the gas-phase ion-pair formation e⁻ + CoCp(PH3) → CoCp⁻ + PH3⁺ + e⁻ | PBE0-D3(BJ)//ωB97X-D3(BJ) (remark: not checked against measurements; a structure keeps a stray imaginary mode) | thermochemical threshold energy at 0 K 10.52 eV
gas-phase ion-pair formation e⁻ + BMe2(NCO) → BMe(NCO)⁺ + CH3⁻ + e⁻ | ωB97M-V//ωB97X-D3(BJ) (remark: not checked against measurements) | thermochemical threshold energy at 0 K 10.48 eV
SiCl(OSiH₃) + Cl⁻ channel of DEA to gaseous SiCl₂(OSiH₃) | CCSD(T)//ωB97X-D3(BJ) (remark: not checked against measurements) | thermochemical threshold energy at 0 K -0.81 eV
gas-phase dissociative electron attachment e⁻ + WOF4(OMe2) → WOF4⁻ + Me2O | PBE0-D3(BJ)//ωB97X-D3(BJ) (remark: not checked against measurements) | thermochemical threshold energy at 0 K -1.48 eV
the gas-phase dissociative ionization e⁻ + OsS3 → OsS2 + S⁺ + 2 e⁻ | r2SCAN-D4//ωB97X-D3(BJ) (remark: not checked against measurements) | thermochemical threshold energy at 0 K 15.44 eV
gas-phase dissociative electron attachment e⁻ + Mo(MeCp) → Mo⁻ + MeCp | B2GP-PLYP-D3(BJ)//ωB97X-D3(BJ) (remark: not checked against measurements) | thermochemical threshold energy at 0 K 1.81 eV
dissociative electron attachment to gas-phase C₂F₂ yielding CF⁻ + CF, parent molecule: difluoroacetylene | ωB97M-V//ωB97X-D3(BJ) (remark: not checked against measurements) | thermochemical threshold energy at 0 K 4.42 eV
gas-phase dissociative ionization e⁻ + ZnCpEt → ZnCp + C2H5⁺ + 2 e⁻ | r2SCAN-D4//ωB97X-D3(BJ) (remark: not checked against measurements) | thermochemical threshold energy at 0 K 10.88 eV
gas-phase dissociative ionization e⁻ + AlCl(NEt2) → AlCl + NEt2⁺ (rearranged) + 2 e⁻ | B2GP-PLYP-D3(BJ)//ωB97X-D3(BJ) (remark: not checked against measurements) | thermochemical threshold energy at 0 K 6.98 eV
gas-phase ion-pair formation e⁻ + Et2O → CH3CH2OCH2⁺ + CH3⁻ + e⁻, parent molecule: diethyl ether | r2SCAN-D4//ωB97X-D3(BJ) (remark: not checked against measurements) | thermochemical threshold energy at 0 K 10.41 eV
gas-phase ion-pair formation e⁻ + TaCl4(NHMe) → TaCl3(NHMe)⁺ + Cl⁻ + e⁻ | B2GP-PLYP-D3(BJ)//ωB97X-D3(BJ) (remark: not checked against measurements) | thermochemical threshold energy at 0 K 6.86 eV
dissociative electron attachment to gas-phase ZrCl(OH)₃ yielding Zr(OH)₃⁻ + Cl | r2SCAN-D4//ωB97X-D3(BJ) (remark: not checked against measurements) | thermochemical threshold energy at 0 K 4.97 eV
ionizing collision of an electron with a free MoF molecule yielding Mo + F⁺ + 2e | r2SCAN-D4//ωB97X-D3(BJ) (remark: not checked against measurements) | thermochemical threshold energy at 0 K 22.35 eV
dissociative electron attachment to gas-phase SnFBr₃ yielding SnBr₃⁻ + F | r2SCAN-D4//ωB97X-D3(BJ) (remark: not checked against measurements) | thermochemical threshold energy at 0 K 0.56 eV
gas-phase dissociative electron attachment e⁻ + BF3(NHMe2) → BF2(NHMe2)⁻ (as loosely held pieces) + F | PBE0-D3(BJ)//ωB97X-D3(BJ) (remark: not checked against measurements) | thermochemical threshold energy at 0 K 6.85 eV
the gas-phase ion-pair formation e⁻ + NbF3 → NbF2⁺ + F⁻ + e⁻ | r2SCAN-D4//ωB97X-D3(BJ) (remark: not checked against measurements; a ground state's spin is unsure) | thermochemical threshold energy at 0 K 10.74 eV